At the CCSD(T)//ωB97X-D3(BJ) level, the gas-phase ion-pair formation e⁻ + Au(CO) → Au⁻ + CO⁺ + e⁻ (remark: not checked against measurements) shows a thermochemical threshold energy at 0 K of 12.26 eV.
According to RPBE ΔSCF on r2SCAN+rVV10 geometries, a Si atom (in ClSi; bonded to Cl, and to 3 Ru of the surface) of reacted SiCl2 (split into ClSi (on Ru) and Cl (on Ru)) on bare Ru(0001) (coverage 0.99 per nm²) (remark: its lab check passed, but had no case like this; other products may be lower) has a core-level Si 2p3/2 binding energy (from the Fermi level, calibrated to one measured line) of 99.39 eV.
According to r2SCAN ΔSCF, a Si–Mg defect pair (Si(Hf)–Mg(Hf)) in monoclinic hafnium dioxide (charge -2, atom: Mg with 6 O at 1.98 to 2.19 Å, part of the defect) (remark: such values missed their lab check, which had only other elements; the frozen core may make Mg's shifts 10 to 20% too large) has a core-level Mg 2p binding-energy shift (relative to Mg on Hf's site at charge -2) of -0.17 eV, an initial-state part of the Mg 2p shift (relative to Mg on Hf's site at charge -2) of -0.14 eV and a final-state (screening) part of the Mg 2p shift (relative to Mg on Hf's site at charge -2) of -0.03 eV.
According to B2GP-PLYP-D3(BJ)//ωB97X-D3(BJ), gaseous [CuI]2 (name: copper monoiodide dimer) (remark: not checked against measurements) has an adiabatic ionization energy of 8.52 eV and an adiabatic electron affinity (the anion is rearranged) of 1.33 eV.
According to r2SCAN+rVV10 with HSE06 band edges, Fe incorporated on the In sublattice in zincblende indium(III) phosphide (remark: such peaks were too low in GaN; this method missed its lab check on levels) has an emission peak if radiative (hole capture at charge -1) of 0.80 eV.
According to ωB97M-V//ωB97X-D3(BJ), the gas-phase ion-pair formation e⁻ + ZrClI → ZrCl⁺ + I⁻ + e⁻ (remark: not checked against measurements) has a thermochemical threshold energy at 0 K of 7.41 eV.
According to LC-ωPBE-D3(BJ)/SMD//B3LYP-D4, the aqueous cleavage of the Si-N bond of Si(NH2)3-NH2 (a cluster model of silicon nitride) by F⁻ (3 further explicit waters, etchant at 1 mol/L, associative path) (remark: this method missed its lab check; ωB97M-V's Si-N barriers are far below those from measured etch rates) has a Gibbs energy barrier at 25 °C (largest rise from the reactants or any minimum reached first) of 80.7 kJ/mol and a log10 of the Eyring rate per bond in s⁻¹ (25 °C, 1 mol/L of etchant) of -1.3.
According to r²SCAN, an O atom (bonded to 2 In and 1 Zn; 2.93 Å from the defect) at interstitial H (charge -1; as H on metal; nearest metals Zn at 1.7 Å, In at 1.9 Å, In at 2.8 Å, Zn at 3.0 Å and Zn at 3.2 Å) in a-In–Ga–Zn–O with cation ratio In:Ga:Zn = 3:1:2 (remark: not checked against measurements; a learned potential made the glass; usually not the lowest form at this charge; includes a lasting rearrangement of the glass; without the cell's charged background, about 0.2 eV higher per unit of positive charge; with the core hole its sign may differ) has an initial-state O 1s binding-energy shift (relative to its element's mean in the defect-free film) of -0.73 eV and an initial-state O 1s binding-energy shift (relative to the same atom without the defect) of 0.01 eV.
According to r²SCAN, La,Ce-codoped polar orthorhombic (Pca2_1) Hf0.5Zr0.5O2 with La on 6.25% and Ce on 3.12% of the cation sites and compensating vacancies on 1.56% of the O sites (fully relaxed, single Zr15Hf14La2CeO63 SQS) (remark: not checked against measurements) has a mean optical permittivity of 4.91.
At the r²SCAN level, Sn-doped Σ13 (510)[001] symmetric tilt grain boundary in bcc Mo (one Mo atom replaced by solute per 0.76 nm² of GB, 1.6 Å from the boundary plane) (remark: this method missed its lab check) shows a segregation energy from a substitutional site in bulk Mo (negative if bound) of -0.33 eV.
According to rev-vdW-DF2, the cyclo[C(CH2CH3)CH2CH2CH2CH] surface species on iridium (211) (remark: this method missed its lab check) has an adsorption energy (negative if bound) of -2.35 eV and a formation energy (against CH4(g) and H2(g)) of 3.53 eV.
According to r2SCAN+rVV10 on r2SCAN geometries, cleavage along a (111) plane decorated with H interstitials in elemental silicon (space group #227) (1 H per 2 primitive in-plane unit cells (planar density 3.9 × 10¹⁴ cm⁻²), electrically neutral cell, fracture plane between layers initially 2.36 Å apart) (remark: not checked against measurements; may depend on the slab's thickness; less certain, as the guest may lift the face's reconstruction) has a change in the relaxed work of separation per H atom (its segregation energy from the crystal to the new surface, negative if it embrittles) of -2.67 eV, a relative change in the relaxed work of separation (from the pure crystal's) of -50.6 % and a relaxed work of separation (both faces together) of 1.63 J/m².
At the RPBE on rescaled r2SCAN geometries level, the Mn–Mn solute pair (both atoms on Co lattice sites) in cobalt metal (space group #225) (108-site supercell, 3.52 Å apart, on lattice sites 3.51 Å apart, sharing 4 host neighbours, parallel moments) (remark: the same calculation in r2SCAN missed its lab check on indium's pairs in Cu and Ag) shows a binding energy (positive if they attract) of -0.026 eV.
At the scalar-relativistic PBE0 level, the Ba + Bi system (two neutral atoms in free space) (lowest electronic state found, classical scattering, repulsive part of the potential, vs. center-of-mass energy) (remark: not checked against measurements) shows a momentum-transfer cross section (at 100 eV) of 6.75 Å², a momentum-transfer cross section (at 300 eV) of 4.24 Å², a momentum-transfer cross section (at 1000 eV) of 2.41 Å² and a momentum-transfer cross section (at 3000 eV) of 1.34 Å².
At the ωB97M-V without VV10//ωB97X-D3(BJ) level, gaseous MoO2Cl2(NHMe2) (name: dichloro(dimethylamine)dioxomolybdenum) shows a dipole moment of 5.93 D.
At the ωB97M-V//ωB97X-D3(BJ) level, the gas-phase bond fission of MnI(CO)4 yielding Mn(CO)4 + I (remark: not checked against measurements; a ground state's spin is unsure) shows a bond dissociation energy at 0 K of 2.87 eV.